Computed values

We ran r2SCAN on Ni<sub>4</sub>Pt (1 0 1) in I4/m (Ni-terminated, with Ni and Pt beneath) and found that its moment within spheres of topmost atoms (Ni) is 1.02 μB and its moment within spheres of topmost atoms (Pt) is 0.34 μB.
We ran r2SCAN+U on RbFeP<sub>2</sub>O<sub>7</sub> (1 1 0) in P2<sub>1</sub>/c (O-terminated, with a half-occupied layer of Rb<sub>2</sub>O<sub>2</sub> and Rb beneath) and found that its moment within spheres of topmost atoms (Fe) is 3.94 μB.
When Gd<sub>3</sub>YO<sub>6</sub> (14-50) in R-3 (terminated by O (out of GdO), with O, Gd (out of GdO) and Gd<sub>4</sub>Y<sub>2</sub>O<sub>8</sub> beneath) is calculated with r2SCAN, the moment within spheres of topmost atoms (Gd) is 6.74 μB.
When the (001) surface of MnAlF5 in Cmcm (ending in half a plane of Mn over 2 F) is calculated with r2SCAN+U, the moment within spheres of topmost atoms (Mn) is 4.09 μB.